First-principles data

According to MVS, the Ba2PtGa(11-20) surface (R3m, rhombohedral) (4.5 Å film) has a calculated band gap of 0.00 eV.
According to HISS, the Pt5Cu2Ga(100) surface (Pbam, orthorhombic) (5.4 Å film) has a calculated band gap of 0.00 eV.
At the HSE level, CuCdBi (F-43m, cubic) shows a calculated band gap of 0.00 eV.
At the HSE level, the Au3Ag3Al2(10-10) surface (P-62m, hexagonal) (12.5 Å film) shows a calculated band gap of 0.00 eV.